gaseous TiCl4(PMe3)⁺, doublet, cation of: tetrachloro(trimethylphosphine)titanium by ωB97X-D3(BJ) => shortest distance from the central titanium atom to a ligand chlorine atom 2.123 angstrom, longest Ti(center)–Cl(ligand) distance 2.172 angstrom, distance between Ti and P 3.299 angstrom, narrowest Cl–Ti–Cl angle 109 °, max. bond angle Cl-Ti-Cl 110 °, min ∠Cl-Ti-P 70 °
gaseous TiCl3(OH)⁻, doublet, anion of: trichloro(hydroxo)titanium by ωB97X-D3(BJ) => shortest distance from the central titanium atom to a ligand chlorine atom 2.304 angstrom, longest Ti(center)–Cl(ligand) distance 2.321 angstrom, distance between Ti and O 1.840 angstrom, narrowest Cl–Ti–Cl angle 108 °, max. bond angle Cl-Ti-Cl 110 °, min ∠Cl-Ti-O 106 °